Calculated properties

- heterostructure of SiO2 on 4H-SiC with (11-20) substrate orientation, C atom (bonded to 3 C at 1.56 to 1.57 Å; 0.5 Å from the defect's centre; 3.4 Å into the 4H-SiC from the interface) at a Si vacancy (charge +1; spin moment 1 μB; 3.8 Å into the 4H-SiC from the interface) in a stack: hybrid DFT (HSE06) (remark: one small model of the interface; atoms move off their sites) C IAO charge (ground state) -0.04 e